With r2SCAN with half a core hole, we obtain for an O atom (neighbours Ga at 1.85 Å (which has 4 O), Ga at 1.86 Å (4 O), In at 2.16 Å (6 O)) in amorphous In-Ga-Zn-O (In:Ga:Zn = 1:2:1) (pristine, quenched model 7, 1 eV broadening, energies calibrated against the measured ZnO peak) (remark: not checked against measurements; a learned potential made the glass) a height of the only peak in the O K-edge absorption cross-section of 1.26 Mb.

With r2SCAN, we obtain for cubic zinc-blende Zn₀.₆₇Mg₀.₃₃O with Zr substituted on 2.08% of the cation sites and 2.08% of the cation sites left vacant for charge compensation (zero pressure, one Zn₃₀Mg₁₆ZrO₄₈ SQS) (remark: not checked against measurements) a lattice parameter a of 4.567 Å.

With r2SCAN, we obtain for an In atom (bonded to 6 O; 3.44 Å from the defect) at an O vacancy (charge +2; the missing O was bonded to 2 In and 2 Zn; nearest metals Zn at 1.7 Å, In at 2.2 Å, In at 2.3 Å, Zn at 2.9 Å and Zn at 3.2 Å) in a-InZnO (In:Zn = 1:2) (remark: not checked against measurements; a learned potential made the glass; without the cell's charged background, about 0.2 eV higher per unit of positive charge; with the core hole its sign may differ) an initial-state contribution to the In 1s binding energy shift from the average over In atoms in the defect-free film of 0.37 eV and a ΔEB(In 1s, initial state) with respect to the same site in the defect-free cell of 0.16 eV.

Calculations on SiHI₂(a) → SiI₂(a) + H(a) on Si-terminated Mo₃Si(110) predosed to a coverage of 4.4 Cl atoms/nm² (lateral cell area: 1.35 nm²) with optB88-vdW//rev-vdW-DF2 (remark: the same calculation in rev-vdW-DF2 missed its lab check on clean surfaces' barriers) yield a reverse barrier referenced to the products adsorbed separately of 0.25 eV.

With PBEsol on rescaled r2SCAN geometries, we obtain for B trapped at a vacancy of Au in AuAl₂ (space group Fm-3m, cubic) (B coordinated by 8 Al, vacancy formation energy included, B from B₂H₆ releasing H₂, removed Au referenced to elemental Au) (remark: not checked against measurements) an energy of solution ΔE_sol (ZPE not included) of 2.16 eV and an energy of solution corrected for zero-point vibrations using r2SCAN frequencies of 1.79 eV.

Calculations on the elementary step SiH₂Br* → SiHBr* + H* on the Si-terminated (210) surface of HfSi (cell with b < c < a) with harmonic transition-state theory on rev-vdW-DF2 (remark: this method missed its lab check on barriers) yield a log₁₀ of the forward rate constant kf (s⁻¹) at 200 °C of 9.6, a log₁₀ of the forward rate constant kf (s⁻¹) at 300 °C of 10.2, a log₁₀ of the forward rate constant kf (s⁻¹) at 400 °C of 10.6 and a common logarithm of the rate constant of the back reaction in s⁻¹ per site, at 300 °C and unit coverages of 10.4.

Calculations on the F-decorated V_N near the interface of h-BN on 1L WSe₂ (1.9 Å into the h-BN from interface 1) with HSE06+D3(BJ) (remark: one site in one model) yield a net spin polarization N↑ − N↓ in charge state +1 of 1 Bohr magnetons, a nearest-neighbor distance of the F atom, to B, charge state +1 of 1.507 Å, an IAO charge of the F atom, charge state +1 of -0.16 e and a Hirshfeld spin moment of the B atom carrying the most spin, charge state +1 of 0.54 Bohr magnetons.

Calculations on the reaction W-O + H2S → W-SH + H-O of one molecule with one W-O bond in non-crystalline WO₃ (prior to gas exposure, at one typical 2.02 Å bond between the W to be attacked (bound to 5 O) and the leaving O (bound to 2 W, bond angle 170°)) with r2SCAN+rVV10 (remark: a learned potential made the glass; its cells are open ones, with large voids) yield a Bader charge on W at the site of attack of 2.90 e and an atoms-in-molecules (AIM) net charge of the leaving oxygen of -1.07 e.

Calculations on CH₃NC(CH₃)NCH₂(ads) on Cu(111) with rev-vdW-DF2 (remark: this method missed its lab check) yield an adsorbate binding energy (negative = attractive) of -1.54 eV and a ΔE_form with CH₄, NH₃ and H₂ gases as the energy reference of 4.60 eV.

With r2SCAN+rVV10, we obtain for the band of the Ge-Si stretch of SiH2 bonded to Cl and Ge (one mode per cell) at the reacting site after the step SiH3Cl(g) → SiH2Cl* + H* (at neighbouring atoms of two dimers in one row (bare Si and bare Ge)) on pristine Si(001)(2×1) (A_cell = 2.4 nm²) (remark: the product may have lower forms) a ⟨d⟩ of the stretching bonds of 2.367 Å and a Cartesian harmonic force constant k coupling the two atoms along their bond of 8.9 eV/Å².

With r2SCAN, we obtain for vanadium (V, which isn't a vacancy) on B's site in BN (space group F-43m) a number of unpaired electrons in the +2 charge state of 0.0, a number of unpaired electrons in the +1 charge state of 1, a number of unpaired electrons in the 0 charge state of 2, a number of unpaired electrons in the -1 charge state of 3, a local magnetic moment on the V atom in charge state +1, within its PAW sphere of 0.94 Bohr magnetons and a local magnetic moment on the V atom in charge state 0, within its PAW sphere of 1.80 Bohr magnetons.

With harmonic transition-state theory on r2SCAN+rVV10//rev-vdW-DF2, we obtain for the reaction HCO* → CH* + O* on Al-terminated D023-ZrAl3(110) (remark: the same calculation in rev-vdW-DF2 missed its lab check on barriers) a log₁₀ of the forward rate constant kf (s⁻¹) at 200 °C of 11.5, a log₁₀ of the forward rate constant kf (s⁻¹) at 300 °C of 11.9, a log₁₀ of the forward rate constant kf (s⁻¹) at 400 °C of 12.1 and a common logarithm of the rate constant of the back reaction in s⁻¹ per site, at 300 °C and unit coverages of -8.5.

Calculations on the gas-phase oxidative addition NbCp(CO)3 + CH3CH2I → Nb(C2H5)CpI(CO)3 with transition-state theory with Eckart tunneling on PW6B95-D3(BJ)//ωB97X-D3(BJ) (remark: the same calculation in ωB97M-V missed its lab check on rates; may be far slower at low pressure; backside and radical paths weren't searched) yield a log₁₀ of the second-order rate constant (cm³ molecule⁻¹ s⁻¹) in the infinite-pressure limit at 100 °C of -16.5, a log₁₀ of the second-order rate constant (cm³ molecule⁻¹ s⁻¹) in the infinite-pressure limit at 200 °C of -16.3, a log₁₀ of the second-order rate constant (cm³ molecule⁻¹ s⁻¹) in the infinite-pressure limit at 300 °C of -16.2 and a log₁₀ of the second-order rate constant (cm³ molecule⁻¹ s⁻¹) in the infinite-pressure limit at 400 °C of -16.0.

Calculations on a surface O atom (bonded to 2 H and Hf; donating an H bond to Cl; 0.2 Å above the adsorbate-free surface's top heavy atom) beside reacted HCl (split into Cl (on Hf) and H (on O)) on hydroxyl-terminated monoclinic HfO₂ (-111) (terminal OH: 2.3 nm⁻², bridging OH: 2.3 nm⁻², H₂O: 2.3 nm⁻²) (adsorbed at a surface density of 0.76 × 10¹⁴ per cm²) with HSE06 ΔSCF on r2SCAN+rVV10 geometries (remark: its lab check passed, but had no case like this; other products may be lower) yield an O 1s core-level binding energy (CLBE, from the surface's pre-adsorption vacuum level, aligned to one measured peak) of 538.59 eV and an O 1s BE shift from the substrate signal of 3.86 eV.

Calculations on the H adsorbate on a stepped Rh(211) slab (H coverage 15.5 atoms/nm² (11 per cell), most weakly bound adatom at its most stable site, the rest staying adsorbed) with rev-vdW-DF2 yield a vertical position of H above the clean surface's outermost atoms of -0.23 Å, a distance between H and the closest Rh atom of 1.82 Å, a nearest-neighbor H–H distance between this atom and the rest of the layer of 2.46 Å and a q_Bader(H) of -0.09 e.

With r2SCAN, we obtain for N at the [1-10]-tilt Σ3 (111) symmetric grain boundary in bcc W (GB solute coverage = 1.44 atoms nm⁻²) (remark: this method missed its lab check) a segregation energy at the most favorable segregation site, referenced to the lowest-energy bulk W site (negative means segregation is favorable) of -3.28 eV.

Calculations on interstitial O at the Sb core of the 30° Shockley partial in GaSb (space group F-43m) (Burgers vector 1/6⟨112⟩, line along ⟨110⟩, glide plane (111), core structure: glide set, with its core atoms paired along the line, one defect per 17.3 Å of line) with r2SCAN (remark: this method missed its lab check in Si) yield a segregation energy to the dislocation for charge state 0, sign chosen so that positive means attraction of 0.61 eV.

Calculations on a Zn atom (bonded to 4 O; 2.80 Å from the defect) at an O vacancy holding one H (charge +1; as H on metal; the missing O was bonded to 2 In and 2 Zn; nearest metals In at 1.9 Å, Zn at 2.0 Å, Zn at 2.4 Å, In at 2.6 Å and Ga at 3.5 Å) in amorphous In-Ga-Zn-O (In:Ga:Zn = 5:1:3) with r2SCAN (remark: such values missed their lab check; a learned potential made the glass) yield a ⁶⁷Zn NQCC (C_Q) of 24.8 MHz and an asymmetry ηQ of the quadrupole coupling tensor of 0.48.

With HSE06 on r2SCAN+rVV10 geometries, we obtain for Pca2₁ ZrO₂ with 6.25% Nb on cation sites and 3.12% N on anion sites (stress-free, one SQS (Zr₃₀Nb₂O₆₂N₂), homogeneous switching, polar layers become spacers and spacers become polar) (remark: the band's highest image may be no saddle; another path to the same state is lower) a computed band gap Eg (at the transition state) of 4.8 eV.

Calculations on O-doped InN (P63mc, 1.39% of N sites substituted, 4.5×10²⁰ cm⁻³) (periodic charge-neutral doping, pristine r2SCAN lattice constants, SOC not included) with LAK on r2SCAN geometries (remark: the same calculation in HSE06 missed its lab check) yield a computed Eg(charged) − Eg(neutral) for the undoped host with as many extra electrons in jellium of -0.009 eV, an optical gap widening in a charged cell of the undoped host with as many extra electrons and a uniform positive background of 1.274 eV, a m*e,opt of the undoped host at matched carrier density with jellium compensation of 0.325 m_0 and an unscreened plasma frequency of the undoped host with the same number of electrons in a jellium background of 1.37 eV.

With r2SCAN, we obtain for Pd₂Al₃ (space group P-3m1, trigonal) (D5₁₃ lattice, pulled along [10-10], other five stress components held at zero) a tensile modulus at low strain of 190 GPa.

Calculations on the reaction Si₃H₈(a) → SiH₃SiH₂SiH₂(a) + H(a) on RhSi(011) in the MnP structure with Si termination (axes b < a < c) with harmonic transition-state theory on RPBE//rev-vdW-DF2 (remark: it probably has a faster way to split; the reactant is unbound in this method, so this means little) yield a log₁₀ of the forward rate constant kf (s⁻¹) at 200 °C of 12.8, a log₁₀ of the forward rate constant kf (s⁻¹) at 300 °C of 12.8 and a log₁₀ of the forward rate constant kf (s⁻¹) at 400 °C of 12.9.

Calculations on an In atom (bonded to 6 O at 2.01 to 2.59 Å) in amorphous In-Ga-Zn oxide (In:Ga:Zn = 2:3:1) (defect-free, quenched sample 8) with r2SCAN with semicore states (remark: such values missed their lab check, which had only other elements; a learned potential made the glass) yield a quadrupole coupling constant C_Q of ¹¹⁵In of -271 MHz.

With r2SCAN on r2SCAN+rVV10 geometries, we obtain for reacted CO (inserted into a surface Ge-Si bond) on Si₀.₅Ge₀.₅(100) with Si–OH and Ge–H on every dimer, alternating sides along the dimer row (adsorbed at a surface density of 0.82 × 10¹⁴ per cm²) (remark: one random arrangement of the alloy; other products may be lower) an E_vac(with adsorbate) − E_vac(without adsorbate) of 0.24 eV.

With r2SCAN+rVV10, we obtain for initially unpassivated NiAl(110) with nitrogen adsorbed to an areal density of 4.3 atoms/nm² (A = 0.92 nm² per surface cell) (remark: a rebuilt layer, which a real surface needn't reach; from a provisional projection) an avg. ICOHP (Ni–Al back bonds, intact), after modification, surface Ni bound to 1 added N of -1.40 eV.

With r2SCAN, we obtain for a Zn atom (bonded to 4 O; 3.76 Å from the defect) at an O vacancy (charge +2; the missing O was bonded to 1 Ga and 2 Zn; nearest metals Zn at 2.3 Å, Zn at 2.6 Å, Ga at 2.9 Å, Zn at 3.1 Å and Zn at 3.1 Å) in a-GaZnO (Ga:Zn = 1:2) (remark: not checked against measurements; a learned potential made the glass; without the cell's charged background, about 0.2 eV higher per unit of positive charge; with the core hole its sign may differ) an initial-state contribution to the Zn 1s binding energy shift from the average over Zn atoms in the defect-free film of 0.01 eV and a ΔEB(Zn 1s, initial state) with respect to the same site in the defect-free cell of 0.02 eV.

Calculations on HF₂⁻-mediated Si–N bond breaking in the SiF₃-NHSiF₃ cluster model of silicon nitride in water (plus 3 explicit H2O, etchant conc. 1 M, proceeding associatively) with PBE0-D3(BJ)/SMD//B3LYP-D4 (remark: this method missed its lab check; ωB97M-V's Si-N barriers are far below those from measured etch rates) yield a free energy of activation ΔG_act (25 °C, max. rise from reactants or any prior minimum) of 42.9 kJ mol⁻¹ and a log10 of the reaction rate per bond in 1/s from the Eyring equation at 25 °C with 1 M etchant of 5.3.

With HISS, we obtain for an O vacancy near the a-Al₂O₃/ZnO(11-20) interface (2.3 Å into the ZnO from interface 1, total charge +2, reaction: H in the O vacancy + H on a nearby anion → the vacancy + H2) (remark: one path at one site in one model; the H2 is bound to the site; a doubtful saddle; no saddle lies above both ends; not checked against measurements) a forward activation energy of 1.25 eV.

With r2SCAN-D4//ωB97X-D3(BJ), we obtain for the gas-phase dissociation Co(C2Me2)(CO)2(NO) → Co(C2Me2)(CO)(NO) + CO (C2Me2: 2-butyne) (remark: not checked against measurements) a bond dissociation energy at 0 K of 0.97 eV.

Calculations on TiO₂ (space group I4₁/amd, tetragonal) (anatase, [110] tension, other stress components zero) with r2SCAN (remark: past the first instability in r2SCAN) yield a d(Ti–O) of the most stretched bond at tensile strain ε = 37.5% of 2.232 Å, a d(Ti–O) of the most stretched bond at tensile strain ε = 40% of 2.260 Å, a d(Ti–O) of the most stretched bond at tensile strain ε = 42.5% of 2.288 Å, a d(Ti–O) of the most stretched bond at tensile strain ε = 45% of 2.316 Å, a d(Ti–O) of the most stretched bond at tensile strain ε = 47.5% of 2.345 Å and a d(Ti–O) of the most stretched bond at tensile strain ε = 50% of 2.374 Å.

With r2SCAN, we obtain for an O atom (bonded to 2 In and 1 Ga; 2.65 Å from the defect) at interstitial H (charge -1; as H on metal; nearest metals Ga at 1.7 Å, In at 2.1 Å, In at 2.1 Å, In at 2.9 Å and Ga at 3.2 Å) in amorphous In-Ga-Zn-O (In:Ga:Zn = 3:2:1) (remark: not checked against measurements; a learned potential made the glass; usually not the lowest form at this charge; without the cell's charged background, about 0.2 eV higher per unit of positive charge; with the core hole its sign may differ) an initial-state contribution to the O 1s binding energy shift from the average over O atoms in the defect-free film of 0.19 eV and a ΔEB(O 1s, initial state) with respect to the same site in the defect-free cell of -0.08 eV.

With HSE06, we obtain for a pair made of a substitutional nitrogen impurity at the oxygen site and a substitutional lithium impurity at the magnesium site in MgO (space group Fm-3m, cubic) (most favourable atomic arrangement for each defect charge) (remark: the supercell may bias an open shell's anisotropy; not checked against measurements) an ε(+3/0) − E_VBM at ΔV/V = -1.5% (hydrostatic) of 1.183 eV, an ε(+3/0) − E_VBM at ΔV/V = +1.5% (hydrostatic) of 1.312 eV, an Ev-referenced +3/0 charge-state transition energy at -2% biaxial strain in the (001) plane, most favourable orientation of 1.085 eV, an Ev-referenced +3/0 charge-state transition energy at +2% biaxial strain in the (001) plane, most favourable orientation of 1.351 eV, a CTL (+3/0) from the valence band edge at -1% strain, [110] uniaxial loading, most favourable orientation of 1.197 eV and a CTL (+3/0) from the valence band edge at +1% strain, [110] uniaxial loading, most favourable orientation of 1.244 eV.